Computed values

With rVV10, we obtain for a sheet of B2S2O9 in C2 (2 layers) a CBM depth below vacuum of 3.08 eV. With vdW-DF-C09, we obtain for the (110) facet of barium magnesium germanide (BaMgGe) in P213, no. 198 (5.1 Å thick) a CBM depth below vacuum of 1.23 eV. Calculations on the (010) facet of thallium copper hafnium sulfide (Tl2Cu2HfS4) in C2/m, no. 12 (7.4 Å thick) with HSE06 yield a CBM depth below vacuum of 3.31 eV. Calculations on the (001) facet of BaAs2P in C2/m, no. 12 (4.5 Å thick) with PBEsol yield a CBM depth below vacuum of 2.03 eV. With HISS, we obtain for the (100) facet of beryllium mercury telluride (BeHg2Te3) in Cmc21, no. 36 (19.6 Å thick) a CBM depth below vacuum of 3.70 eV. Calculations on a 2D slab of NiC4N2H8O4 in C2/m, no. 12 (1L nanosheet) with HSEsol yield a CBM depth below vacuum of 2.39 eV. Calculations on the (010) facet of HgBa2AsSb in P21/m, no. 11 (9.4 Å thick) with optB88-vdW yield a CBM depth below vacuum of 3.11 eV. Calculations on the (100) facet of anti-K2NiF4-type K4OBr2 (10.2 Å thick) with PBEsol+D3 yield a CBM depth below vacuum of 1.04 eV. Calculations on the (010) facet of CsRbPb2Bi2 intermetallic in Imm2, no. 44 (14.0 Å thick) with HSE06 yield a CBM depth below vacuum of 2.76 eV. Calculations on the (110) facet of calcium titanium oxide (Ca2Ti3O8) in C2/m, no. 12 (5.2 Å thick) with r²SCAN+D3(BJ) yield a CBM depth below vacuum of 3.60 eV. With PBEsol, we obtain for the (001) facet of potassium cadmium tin sulfide (K2CdSnS4) in I-42m, no. 121 (6.7 Å thick) a CBM depth below vacuum of 5.61 eV. With HSE06, we obtain for the (001) facet of strontium indium phosphide (Sr3In2P4) in Pnnm, no. 58 (8.6 Å thick) a CBM depth below vacuum of 2.92 eV. With HSE06, we obtain for the (001) surface of cubic Zr2C in Fd-3m (4.7 Å film) a CBM depth below vacuum of 3.37 eV. With HSE06@PBE, we obtain for the (110) facet of aluminum arsenide (16.1 Å thick) a CBM depth below vacuum of 4.05 eV. When AlAs (zincblende, F-43m) is measured, the electron affinity is 3.5 eV (298 K). Calculations on a (110)-cut slab of indium manganese iodide (InMnI3) (thickness ≈ 8 Å, indices referred to the ordered cell, Cl substituted for the outermost I) with r2SCAN yield a CBM depth below vacuum of 3.84 eV. Calculations on the (10-10) surface of LaAuS2 in R-3m (7.7 Å film) with HSE06 yield a CBM depth below vacuum of 3.97 eV. Calculations on the (100) facet of strontium peroxide in Cmcm, no. 63 (5.2 Å thick) with r²SCAN+D3(BJ) yield a CBM depth below vacuum of 1.16 eV. Calculations on the (110) surface of GeTe2 in I-42d (12.4 Å film) with BEEF-vdW yield a CBM depth below vacuum of 4.97 eV. With HISS, we obtain for the (100) facet of barium magnesium oxide (BaMgO2) in P4/nmm, no. 129 (5.9 Å thick) a CBM depth below vacuum of 1.14 eV. With OFR2, we obtain for the (11-20) facet of Zn4MgS4Te in R3m, no. 160 (5.9 Å thick) a CBM depth below vacuum of 3.30 eV. With HISS, we obtain for the (10-10) facet of KIBr2 in R-3m, no. 166 (9.1 Å thick) a CBM depth below vacuum of 3.85 eV. With TM, we obtain for a neutral tin antisite on the selenium site (next to 2 Hf and 1 Sn) in a sheet of Sn2HfS3Se3 (27-atom supercell) (remark: doubtful) a CBM depth below vacuum of 5.23 eV. With WC, we obtain for the (11-20) facet of AlGaNP in P3m1, no. 156 (3.5 Å thick) a CBM depth below vacuum of 3.05 eV. Calculations on the (110) facet of strontium lead fluoride (SrPb2F6) in Immm, no. 71 (10.1 Å thick) with r2SCAN yield a CBM depth below vacuum of 1.93 eV.